First-principles data

formula	symmetry	system	functional	remark	result
GaAlSeS	P3m1, #156	atomically thin sheet, 2 monolayers	LDA	doubtful	valence band maximum below the vacuum level 5.18 eV
Ga2Al2Te3Se3	P1	-	r²SCAN	-	harmonic mean of the directional hole effective masses 0.585 m_0; mixing energy relative to GaAlTe3 and GaAlSe3 in the Cc structure 31.88 meV/atom
W3MoGe4Si4	P4mm	neutral Ge vacancy (next to 1 Ge, 4 Si and 5 W), 48-atom cell, from the pure elements	PBEsol	-	defect formation energy 1.96 eV
MgMn2F6	R-3, #148	(0001)-oriented surface, slab thickness = 10.1 Å	SCAN+rVV10	-	highest spin magnetic moment among all atomic sites 4.615 μB
Nb2Pt2S7Br	Cm, #8	closely spaced dopants	rVV10	-	pair interaction energy (negative = attractive) 0.866 eV
NaNiO2	Pmmn	(010) surface, 11.3 Å film	PBEsol	-	surface energy γ 0.13 J/m^2
LuPb2	I4/mmm, #139	(100)-oriented surface, slab thickness = 9.6 Å	r²SCAN	-	vacuum work function 3.37 eV
Y4Pd2Ag	R-3m	(10-11) surface, 8.4 Å film	r²SCAN	-	surface energy γ 0.95 J/m^2